DFT results

1. CaMgPt2Al2 (P-3m1, no. 164): MACE-MPA-0 (machine-learned potential) formation energy -0.9 eV per atom